| Crystal | Space group | System | Theory | Remark | Result |
|---|---|---|---|---|---|
| CaBi | P63/mmc | - | r2SCAN | - | theoretical E_g 0.00 eV |
| In2Fe4NaSbO12 | Pmma, no. 51 | - | r2SCANh | - | theoretical E_g 2.38 eV |
| Mn12Ti12C5 | F-43m, no. 216 | - | r2SCAN | the magnetic order is undecided | magnetic moment per atom 0.35 μ_B/atom |
| BiAuW5 | Pmm2, no. 25 | NSP calculation | r2SCAN | - | volume per atom 18.6 Å³/atom |
| GeSe3S | P21, no. 4 | - | r2SCAN+rVV10 | - | magnetic moment per atom 0.00 μ_B/atom |
| Ta2EuS6 | Pbcn, no. 60 | - | r2SCAN | - | formation energy from the elements -1.35 eV atom⁻¹ |
| Ti5Ge | P-1, no. 2 | - | r2SCAN | - | density 5.09 g/cm³; energy above the lowest-energy combination of other phases 34 meV atom⁻¹; energy of cohesion 4.85 eV atom⁻¹; D(E_F) 0.72 per eV per atom |
| Nb2MnN3 | P-62m, no. 189 | - | r2SCAN | - | magnetic moment per atom 0.00 μ_B/atom |
| ScYF6 | R-3m, no. 166 | - | r2SCAN | - | theoretical E_g 6.21 eV |
| (01-13) Zr2Y3N4 surface | P-3m1, no. 164 | - | r2SCAN+rVV10 | - | surface energy per unit area 1.45 J/m² |
| VFe2O5 | P4122, no. 91 | - | r2SCAN+U | - | volume per atom 12.4 Å³/atom |
| (311) Co2Cr3SiC surface | Fd-3m, no. 227 | - | PBEsol | - | surface energy per unit area 3.20 J/m² |
| Ga2Mn | P4/mmm, no. 123 | - | r2SCAN | - | formation energy from the elements -0.16 eV atom⁻¹ |
| Ti7Si3 | P-1, no. 2 | - | r2SCAN | - | density 4.45 g/cm³; energy above the lowest-energy combination of other phases 24 meV atom⁻¹; energy of cohesion 5.30 eV atom⁻¹; D(E_F) 0.52 per eV per atom |
| (103) WSi surface | P4/nmm, no. 129 | - | r2SCAN | - | work function φ 4.50 eV |
| C15 Os2Ce | - | - | r2SCAN | - | magnetic moment per atom 0.00 μ_B/atom |
| Al4FeZr | P4/mmm, no. 123 | NSP calculation | r2SCAN | - | volume per atom 15.2 Å³/atom |
| Ca2Ga(CN2)2N | Pmn21 | - | r2SCAN | - | volume per atom 13.2 Å³/atom |
| AlZnCuSe3 | C2221, no. 20 | light: 520, lifetime: 1, gap: HSE06, bands: semilocal | a photovoltaic cell's simulation (drift-diffusion, with HSE06's gap and AMSET on r2SCAN's bands) | - | η_PV (520 nm laser illumination) 56.2 %; open-circuit photovoltage under laser excitation at 520 nm 1.72 V; short-circuit current per unit incident power under 520 nm laser illumination 393 mA/W; J–V curve fill factor at a laser wavelength of 520 nm 83 % |
| BaMnFe4O8 | P-31m | - | r2SCAN+U | - | density 4.95 g/cm³; energy above the lowest-energy combination of other phases 30 meV atom⁻¹ |
| Ba2GeO3 | Pm, no. 6 | - | r2SCAN | - | theoretical E_g 1.15 eV |
| OsTm4CaTe4 | I4/m, no. 87 | - | r2SCAN+rVV10 | - | formation energy from the elements -1.20 eV atom⁻¹ |
| CrTi3C | P4/nmm, no. 129 | - | r2SCAN | the magnetic order is undecided | maximum on-site magnetic moment 1.88 μ_B; saturation magnetic polarisation J_s 0.00 T; magnitude of the spin polarisation P at the Fermi energy 0.00 % |
| ScBi2LaO6 | P1, no. 1 | - | r2SCAN+rVV10 | - | formation energy from the elements -2.59 eV atom⁻¹ |